{"compound": "Ti3CN", "space_group": "R-3", "method": "PET-OMat-S (machine-learned potential)", "shear modulus (Hill average) [GPa]": 112.2, "Young's modulus (Hill average) [GPa]": 282.0, "elastic constant C11 [GPa]": 334.3, "elastic constant C12 [GPa]": 132.6, "elastic constant C13 [GPa]": 109.0, "elastic constant C33 [GPa]": 367.6}
{"compound": "ZnCa4O5", "space_group": "#139", "method": "MACE-MPA-0 (machine-learned potential)", "shear modulus (Hill average) [GPa]": 72.95, "Young's modulus (Hill average) [GPa]": 179.5, "elastic constant C11 [GPa]": 204.6, "elastic constant C12 [GPa]": 53.91, "elastic constant C13 [GPa]": 67.78, "elastic constant C33 [GPa]": 211.8}
{"compound": "Al2GaInO6", "space_group": "#146", "method": "SevenNet-l3i5 (machine-learned potential)", "shear modulus (Hill average) [GPa]": 98.54, "Young's modulus (Hill average) [GPa]": 252.6, "elastic constant C11 [GPa]": 367.5, "elastic constant C12 [GPa]": 155.3, "elastic constant C13 [GPa]": 100.7, "elastic constant C33 [GPa]": 306.4}
{"compound": "SnPb2Se3", "space_group": "#164", "method": "SevenNet-0 (machine-learned potential)", "shear modulus (Hill average) [GPa]": 18.41, "Young's modulus (Hill average) [GPa]": 48.22, "elastic constant C11 [GPa]": 66.71, "elastic constant C12 [GPa]": 25.26, "elastic constant C13 [GPa]": 35.67, "elastic constant C33 [GPa]": 53.55}